Calculated properties

According to HSE06 on r²SCAN geometries, a Ga atom (bonded to 4 O; 3.97 Å from the defect) (the lower in coupling of 2 such) at interstitial H (charge -1; as H on metal; nearest metals Zn at 1.6 Å, In at 1.8 Å, Ga at 2.5 Å, Zn at 3.0 Å and In at 3.2 Å) in amorphous InGaZnO4 (cooled at 270 K/ps) (remark: such values missed their lab check; a learned potential made the glass; usually not the lowest form at this charge) has a quadrupole interaction constant C_Q of the ⁷¹Ga nucleus of -17.7 MHz.

According to r2SCAN, a Ga atom (bonded to 4 O at 1.86 to 1.91 Å) in a-Ga2O3 (defect-free, melt-quenched sample 2) (remark: such values missed their lab check; a learned potential made the glass) has a quadrupole interaction constant C_Q of the ⁷¹Ga nucleus of 8.1 MHz and an asymmetry η_Q of the quadrupole coupling tensor of 0.41.

According to LAK on r²SCAN geometries, a Ga atom (bonded to 4 O; 3.91 Å from the defect) at an O vacancy (charge +2; the missing O was bonded to 2 In and 2 Zn; nearest metals In at 2.0 Å, In at 2.2 Å, Zn at 2.7 Å, Zn at 3.2 Å and Zn at 3.7 Å) in amorphous indium gallium zinc oxide with an atomic ratio of In:Ga:Zn = 1:3:2 (remark: such values missed their lab check; a learned potential made the glass) has a quadrupole interaction constant C_Q of the ⁷¹Ga nucleus of 14.5 MHz.

According to HSE06 on r²SCAN geometries, a Ga atom (bonded to 4 O at 1.83 to 1.88 Å) in amorphous indium gallium zinc oxide with an atomic ratio of In:Ga:Zn = 1:3:6 (defect-free, melt-quenched sample 1) (remark: such values missed their lab check; a learned potential made the glass) has a quadrupole interaction constant C_Q of the ⁷¹Ga nucleus of 19.2 MHz.

According to LAK on r²SCAN geometries, a Ga atom (bonded to 4 O; to 5 O without the defect; 1.85 Å from the defect) at an O vacancy (charge 0; the missing O was bonded to 1 In and 2 Ga; nearest metals Ga at 1.6 Å, Ga at 1.8 Å, In at 2.2 Å, Ga at 3.2 Å and Ga at 3.5 Å) in non-crystalline In-Ga oxide of metal composition In:Ga = 1:2 (remark: such values missed their lab check; a learned potential made the glass) has a quadrupole interaction constant C_Q of the ⁷¹Ga nucleus of 25.7 MHz.